DFT results

amorphous Si3N4 slab bearing 4.3 NH2 and 4.3 NH per square nanometer of surface, etch step (*N)2(*NH)Si(NH2) + HF(g) → (*N)(*NH)SiF(NH2) + *NH (HF breaking the Si-N back bond (to *N)), Si center with Si-N distances of 1.71, 1.71, 1.81 and 1.85 Å before reaction, 1.85 Å bond cleaved, 1.16 nm² simulation cell by transition-state theory on rev-vdW-DF2//r2SCAN+rVV10 (remark: r2SCAN+rVV10 missed its lab check on barriers; a higher saddle may lie on the way; its edge-sharing tetrahedra may be unusually reactive; one patch of a glass that a learned potential made; one site of one small amorphous model; the surface is metastable, as it has a lower form) => log₁₀[r(1 Torr, 250 °C)/s⁻¹] for reaction from the gas phase (r per free site) -2.4, log₁₀[r(1 Torr, 600 °C)/s⁻¹] for reaction from the gas phase (r per free site) -0.3, log10(k/s⁻¹) for barrier crossing from the adsorbed state at 25 °C -10.6, log10(k/s⁻¹) for barrier crossing from the adsorbed state at 250 °C -0.5, log10(k/s⁻¹) for barrier crossing from the adsorbed state at 600 °C 4.9
Ni2Al3 (space group P-3m1, no. 164), freestanding nanowire (growth direction [2-1-10], diameter 0.46 nm), periodic Al3Ni2 cell of 5 atoms, current parallel to the wire, at 300 K by RPBE on rescaled r2SCAN geometries (remark: not checked against measurements) => ballistic conductance 3.00 G₀, Sharvin conductance per unit area 1.33 ×10¹⁵ S/m², ratio of ballistic conductance per cross-sectional area to that of the bulk 2.31, (σ/τ)/(σ/τ)_bulk at equal constant τ 2.64
gas-phase ligand exchange Ir(Me-amd)(CO)2 + Si2H6 → IrH(CO)2 + CH3NC(CH3)N(CH3)SiH2SiH3, Me-amd: N,N'-dimethylacetamidinate by ωB97X-D3(BJ) => entropy of reaction at 298 K and 1 bar 22.2 J/(mol K), zero-point energy difference (products minus reactants) 2.6 kJ/mol
OH-terminated amorphous SiO2 (4.1 OH nm⁻²), band of the antisymmetric deformation of CH3 bonded to O (6 modes per cell) at the reacting site before the step O-H* + O-Hf(OMe)3* → (O)2Hf(OMe)2* + MeOH (earlier: Hf(OMe)4 monomer binds at O-H and loses OMe as MeOH), cell covering 1.5 square nanometres by rev-vdW-DF2 (remark: such values missed their lab check in r2SCAN+rVV10; one small patch, and a learned potential made the glass) => intensity-weighted mean harmonic frequency 1440 cm-1
layered hexagonal (held flat) ZnO with Al on 4.17% of the cation sites and compensating vacancies on 2.08% of the cation sites, stress-free, one quasi-random Zn45Al2O48 cell by r²SCAN => a-axis lattice constant 3.409 Å, unit-cell edge c 4.453 Å
(2×1)-reconstructed Si(100) surface with each dimer atom capped by one F, C atom (in C4H10Al; bonded to 2 H, C and Al; one of 2 alike) of reacted AlEt3 (split into C4H10AlF (with F from the slab, on F) and C2H5 (on Si)), adsorbate coverage of 0.85 per nm² by PBEsol ΔSCF on r2SCAN+rVV10 geometries (remark: not checked against measurements; other products may be lower) => C 1s CLS (ref. C bonded to 2 H, C and Al in AlEt3 gas) -0.47 eV
molybdenum (space group Im-3m, no. 229), pair of hydrogen interstitials, 108-atom host supercell by r²SCAN (remark: not checked against measurements) => maximum binding energy among the configurations examined (attraction positive) 0.022 eV
superlattice of alternating (111) layers of perovskite BaTiO3 and CaTiO3, 3 and 1 cation planes in alternation, σ = 0 cell, space group P1, pc a ≤ b ≤ c, monodomain, clamped, 0 K by LDA (remark: the same calculation in r2SCAN+rVV10 missed its lab check; the cell is polar, so this may be a frozen ferroelectric's response) => average static permittivity ⟨ε_s⟩ 141, ε_⊥(ω = 0) normal to the layers 149, total (electronic + ionic) dielectric constant along a 230, static ε_r along b 159, static permittivity parallel to the c axis 33.6
Ge on Ga's site with added H near the interface of Si3N4 on the polar faces of GaN, 3.2 Å into the GaN from its (0001) gallium-face interface with Si3N4 (interface 1) by HSE (remark: one site in one model; the passivant doesn't stay bonded at the defect; not checked against measurements) => binding energy of H relative to an interstitial H 4.9 Å into the GaN, E_F at the VBM of GaN (positive = bound) -0.54 eV, binding energy (positive if bound) relative to interstitial H 4.9 Å into the GaN, Fermi level at mid-gap of GaN -0.54 eV
cerium-doped cubic SrTiO3 (space group Pm-3m), 6.25% Sr-site substitution, 1.0×10²¹ cm⁻³, periodic neutral impurities, r2SCAN lattice of the undoped host, spin-orbit coupling neglected by LAK on r2SCAN geometries (remark: not checked against measurements; forms that distort the whole host were lower) => host-core-aligned shift of the valence band maximum (VBM) with doping -0.061 eV, unfolded spectral weight of the valence band maximum 99 %, projection of the VBM state onto Ce 0.3 %, VBM exchange splitting ΔE_ex (minority − majority) 0.000 eV, dopant-induced CB edge shift (host-core reference) 0.058 eV, spectral weight retained by the conduction band edge 100 %
Si vacancy near the interface of HfO2/SiO2 on (001)-oriented Si, 3.0 Å into the silicon beneath its SiO2-covered top (001) surface (interface 1), position bonded to 4 Si by HISS (remark: one site in one model; a nearby site is lower; a lower state of another sort isn't counted; the same calculation in HSE06 missed its lab check) => trap energy E_T − E_V for the 0/-1 transition, referenced to the Si valence band 0.74 eV
hafnium orthosilicate (space group I4_1/amd, no. 141), substitutional Ge impurity at the Hf site, total spin moment of 1 μB in the +1 charge state and 0 μB in the 0 charge state by DD-r2SCAN (remark: such values missed their lab check) => vertical emission energy for radiative electron capture at charge state +1 5.82 eV, E_opt (vertical), electron photoionization to the conduction band from charge 0 8.41 eV, E_em for hole capture at q = 0 (vertical, if radiative) 0.17 eV, vertical photoionization energy for hole emission from charge state +1 2.77 eV
gas-phase dissociative ionization e⁻ + Hf(NMe2) → Hf + NMe2⁺ (rearranged) + 2 e⁻ by r2SCAN-D4//ωB97X-D3(BJ) (remark: not checked against measurements; an atom's spin-orbit lowering may be too small) => thermodynamic threshold energy at 0 K 9.84 eV
the reaction Ru(dmpd)2* + O* → Ru(CH3C(CH)CHC(CH2)CH3)(dmpd)* + OH* on Ru(0001) precovered with 7.5 O per nm², 1.59 nm² cell, dmpd: 2,4-dimethylpentadienyl by harmonic transition-state theory on optB88-vdW//rev-vdW-DF2 (remark: the same calculation in rev-vdW-DF2 missed its lab check on clean surfaces' barriers; may be too fast, as any rise to the separated fragments isn't counted) => base-10 logarithm of the per-site forward rate constant in s⁻¹ at 200 °C and unit coverages 1.2, base-10 logarithm of the per-site forward rate constant in s⁻¹ at 300 °C and unit coverages 3.3, base-10 logarithm of the per-site forward rate constant in s⁻¹ at 400 °C and unit coverages 4.8
HfZrO4 (space group Pc), C on O's site next to Y on Zr's site, polar orthorhombic phase, Hf and Zr in alternate (001) planes, charge 0, spin 1/2, on the O site with 2 Hf and 1 Zr at a mean 2.11 Å, about C1 symmetry, nucleus: C with 1 O at 1.42 Å, 2 Hf at 2.17 to 2.21 Å, 1 Y at 2.52 Å and 1 Zr at 2.73 Å, part of the defect and with the most spin by HSE (remark: this charge is never the stable one) => A(¹³C) principal value (smallest in magnitude) -11.7 MHz, ¹³C hyperfine principal value A_2 (intermediate in magnitude) -17.3 MHz, ¹³C hyperfine tensor eigenvalue with the largest absolute value 165 MHz, core polarisation term of the ¹³C isotropic HFCC -67.5 MHz
(2×1)-reconstructed Ge(100) surface with each dimer atom capped by a single F, etch step (*Ge)2GeF2 + Br2(g) → (*Ge)GeBrF2 + *GeBr (Br2 breaking the Ge-Ge back bond; once the site has reacted with 1 F2), computational cell spanning 1.28 nm² in the surface plane by r2SCAN+rVV10 (remark: not checked against measurements) => adsorption energy E_ads before reaction (negative = exothermic) -0.33 eV, energy of reaction (infinitely separated reactants to product) -1.34 eV, ΔE_rxn (separated reactants → product, best site found) -1.80 eV
h-BN (space group P63/mmc), vacancy of B, net spin 1 μB at charge 0 and 2 μB at charge -1 by HSE (remark: may be a broken-symmetry spin state; such energies were too low in their lab check) => vertical emission energy for radiative electron capture at charge state 0 3.50 eV, E_opt (vertical), electron photoionization to the conduction band from charge -1 4.39 eV, E_em for hole capture at q = -1 (vertical, if radiative) 1.16 eV, vertical photoionization energy for hole emission from charge state 0 2.04 eV
one Pd adatom at the A step of Al(111), the step with a square microfacet by transition-state theory on r2SCAN+rVV10 (remark: this method missed its lab check on barriers; the adatom is metastable, as it's lower once it enters or rearranges the surface; the prefactor is assumed, and may be tenfold off; only a scale, as the barrier is under 3 kT) => push-out rate per path for descending the step at 25 °C 1.9e+12 s⁻¹, push-out rate per path for descending the step at 100 °C 2e+12 s⁻¹, push-out rate per path for descending the step at 250 °C 2.1e+12 s⁻¹, push-out rate per path for descending the step at 400 °C 2.2e+12 s⁻¹
slab model of the orthorhombic Pca21 HfO2 (001) surface (free-standing, 6 cation layers), polar axis c, 1×2 cell, with 2 × (OH⁻ added on the positive face and H⁺ added on the negative face), doped with 2 N for O and 1 O vacancy per 52 Å² cell, dopants in the outermost cation layer at the polarization's negative face by r2SCAN on r2SCAN+rVV10 geometries (remark: not checked against measurements) => ΔE_sol (reactant NH3, product H2O) 1.972 eV per N
non-crystalline In–Ga–Zn oxide with [In]:[Ga]:[Zn] = 1:3:6, Zn atom (bonded to 4 O; 3.68 Å from the defect) at an O vacancy with one H 3.6 Å away (charge -1; as H on metal; the missing O was bonded to 4 Zn; the metals nearest to the vacant site are Zn at 1.6 Å, In at 1.6 Å, Zn at 1.9 Å, Zn at 3.3 Å and Zn at 3.5 Å) by LAK on r2SCAN geometries (remark: such values missed their lab check; a learned potential made the glass; metals trap two of the electrons, and in HSE06 such forms are almost never as stable as charge +1) => QCC C_Q for Zn-67 12.2 MHz
bare rutile GeO2(110), etch step F2(g) → F (on 1 Ge) + F (on 1 O) (F2 breaking its F-F bond), 1.07 nm² cell by r2SCAN+rVV10 (remark: sensitive to the slab's thickness) => ΔZPE for reactant adsorption 0.02 eV, ΔE_ZPE for forming the product from the separated reactants 0.06 eV
ZrO2 with the antipolar Pbca structure, lattice-matched to the polar phase's (011) plane under 0% biaxial strain, in its own preferred orientation by energy by r2SCAN+rVV10 (remark: not checked against measurements) => shortest axis of the pseudocubic unit cell 5.033 Å, intermediate pseudo-cubic cell parameter 5.086 Å, longest pseudocubic lattice parameter 5.271 Å
gas-phase reaction Hf(OH)2Cl2 + H2O → Hf(OH)3Cl + HCl by ωB97X-D3(BJ) => Hf–Cl bond distance (reacting bond, first reactant) 2.35 Å, Hf–Cl Mayer bond order in the first reactant (reacting bond) 1.05, q(Hf) (Hirshfeld, reactant 1) 0.78 e, R_H–O (reacting bond in reactant 2) 0.96 Å, H-O Mayer BO (reacting bond, reactant 2) 1.00
single Au adatom on bare W-terminated WC(0001) by transition-state theory on RPBE with r2SCAN+rVV10's prefactor (remark: the same calculation in r2SCAN+rVV10 missed its lab check on barriers) => site-to-site jump frequency per path along the easiest direction at 25 °C 3.5e+08 s⁻¹, site-to-site jump frequency per path along the easiest direction at 100 °C 1.9e+09 s⁻¹, site-to-site jump frequency per path along the easiest direction at 250 °C 1.3e+10 s⁻¹, site-to-site jump frequency per path along the easiest direction at 400 °C 3.7e+10 s⁻¹
amorphous ZrO2 with one added Co atom, E_F = E_g/2 above the VBM by r2SCAN+rVV10 on r2SCAN geometries (remark: not checked against measurements; a learned potential made the glass) => thermodynamically stable charge state 2 e
non-crystalline In–Ga–Zn oxide with [In]:[Ga]:[Zn] = 2:1:3, Zn atom (bonded to 4 O; 3.98 Å from the defect) at an O vacancy holding one H (charge +1; as H on metal; the missing O was bonded to 2 In and 2 Zn; nearest metals Zn at 1.8 Å, In at 2.0 Å, In at 2.5 Å, Zn at 2.7 Å and In at 3.5 Å) by r²SCAN (remark: such values missed their lab check; a learned potential made the glass) => QCC C_Q for Zn-67 25.8 MHz, quadrupolar asymmetry 0.66
the reaction SiF3N(CH3)2* → N(CH3)2* + SiF3* on Co/Si-terminated CoSi2(110) by RPBE//rev-vdW-DF2 (remark: a lower path, on which other bonds change too, may exist; the reactant is unbound in this method, so this means little) => intrinsic activation energy of the surface step, from the adsorbed reactant 0.93 eV
pristine β-Ga2O3(010), O atom (bonded to C, and to Ga of the surface) of intact adsorbed acetylacetone (enol), adsorbate coverage of 0.73 per nm² by HSE06 ΔSCF on r2SCAN+rVV10 geometries (remark: its lab check passed, but had no case like this; the surface is metastable, as it has a lower form; at best metastable, as a reacted form is lower; a bond of the surface opens) => binding energy E_b of the oxygen 1s level with respect to the vacuum level of the surface without adsorbates (calibrated to one measured line) 537.76 eV, O 1s chemical shift referenced to the substrate's own O 1s line 1.46 eV
2H-tungsten diselenide, N-N pair (N_Se–N_Se), 2H polytype, at the measured lattice, charge 0, Cs symmetry, local vibrational mode: the 3rd highest of 8, shared by the defect's N and N by RPBE => ν_harm 573 cm-1
amorphous Ga-Zn oxide (Ga:Zn = 2:1), O atom (bonded to 1 Ga and 3 Zn at 1.90 to 2.03 Å), defect-free, quenched sample 5 by LAK on r2SCAN geometries (remark: such values missed their lab check; a learned potential made the glass) => oxygen-17 quadrupolar coupling C_Q 1.25 MHz
dissociation of adsorbed HCHO into adsorbed CH2 and O on Ir(111) with 1.9 preadsorbed Cp ligands per nm², 1.61 nm² of surface per periodic cell by RPBE//rev-vdW-DF2 (remark: an adsorbed state may be short-lived; the layer has a lower arrangement that the search missed) => E_a of the reverse step, with the products adsorbed apart as the reference 1.02 eV
post-reaction complex of the ligand exchange NbH3Cl2 + AlH3 → NbH4Cl + AlH2Cl in the gas phase, total electron spin 0 by PBE0-D3(BJ)//ωB97X-D3(BJ) (remark: not checked against measurements) => ΔH(298 K) relative to separated reactants -150.2 kJ/mol